Crystal  Space group  System  Functional  Remark  Result
Rh3NiGa2  P-3m1  (11-20) surface, 6.3 Å film  r2SCAN meta-GGA  doubtful  density of states N(E) averaged over approximately E$_{F}$ ± 0.2 eV 0.444 states/eV per atom
LaFe2Si  R-3m  (11-20) surface, 6.1 Å film  HSE06 hybrid DFT  -  density of states N(E) averaged over approximately E$_{F}$ ± 0.2 eV 0.429 states/eV per atom; spin polarization near E$_{F}$ -24.30 %; maximum site-projected spin moment 3.002 μB
Pt$_{5}$Ni$_{4}$Cu (110)  P4/mmm, no. 123  7.6 Å thick layer  HSE06 hybrid DFT  -  density of states N(E) averaged over approximately E$_{F}$ ± 0.2 eV 0.300 states/eV per atom; spin polarization near E$_{F}$ -37.90 %; maximum site-projected spin moment 1.428 μB
FePdP  P4/nmm  (100) surface, 10.8 Å film  DFT (PBEsol)  -  density of states N(E) averaged over approximately E$_{F}$ ± 0.2 eV 0.841 states/eV per atom; spin polarization near E$_{F}$ -19.90 %; maximum site-projected spin moment 1.679 μB
Ba$_{2}$N$_{2}$F  C2/c, no. 15  -  BLYP  -  density of states N(E) averaged over approximately E$_{F}$ ± 0.2 eV 0.387 states/eV per atom
Pd2NiAu  R-3m  (10-10) surface, 6.4 Å film  HSE06 hybrid DFT  -  density of states N(E) averaged over approximately E$_{F}$ ± 0.2 eV 0.276 states/eV per atom; spin polarization near E$_{F}$ -22.13 %; maximum site-projected spin moment 1.447 μB
CaAgCuSi2  I-4m2  -  r2SCAN+rVV10+SOC  -  density of states N(E) averaged over approximately E$_{F}$ ± 0.2 eV 0.269 states/eV per atom
Sc$_{5}$MnCu$_{4}$  P4/mmm, no. 123  -  DFT (PBEsol)  -  density of states N(E) averaged over approximately E$_{F}$ ± 0.2 eV 0.909 states/eV per atom; spin polarization near E$_{F}$ -27.37 %; G$_{Hill}$ 40.56 GPa; E$_{Hill}$ 106.5 GPa; C11 132.9 GPa; C12 83.33 GPa
Sn$_{2}$HgBi$_{2}$  P$\bar{1}$, no. 2  -  OFR2  -  density of states N(E) averaged over approximately E$_{F}$ ± 0.2 eV 0.473 states/eV per atom
Pd3CuGa2  P4/mmm  (101) surface, 11.7 Å film  v2-sregTM  -  density of states N(E) averaged over approximately E$_{F}$ ± 0.2 eV 0.364 states/eV per atom
VTi3C3N  R3m  (11-20) surface, 6.0 Å film  DFT-LDA  -  density of states N(E) averaged over approximately E$_{F}$ ± 0.2 eV 0.529 states/eV per atom
Ti$_{4}$GaC$_{2}$As  P$\bar{6}$m2, no. 187  -  GAM  -  density of states N(E) averaged over approximately E$_{F}$ ± 0.2 eV 0.563 states/eV per atom
Y$_{6}$C$_{2}$PS$_{3}$ (010)  C2/m, no. 12  5.6 Å thick layer  DFT (PBEsol)  -  density of states N(E) averaged over approximately E$_{F}$ ± 0.2 eV 0.488 states/eV per atom
Ag$_{2}$Cu$_{5}$ (11$\bar{2}$0)  R$\bar{3}$m, no. 166  5.3 Å thick layer  HSE06 hybrid DFT  -  density of states N(E) averaged over approximately E$_{F}$ ± 0.2 eV 0.268 states/eV per atom
CaMg$_{2}$Cu$_{4}$  -  thin film exposing the (100) face, thickness ≈ 13 Å, indices referred to the ordered cell, Li substituted for the outermost Cu  r2SCAN meta-GGA  -  density of states N(E) averaged over approximately E$_{F}$ ± 0.2 eV 0.443 states/eV per atom
BaPd2Sn2  P4/nmm  (100) surface, 9.5 Å film  r2SCAN meta-GGA  -  density of states N(E) averaged over approximately E$_{F}$ ± 0.2 eV 0.573 states/eV per atom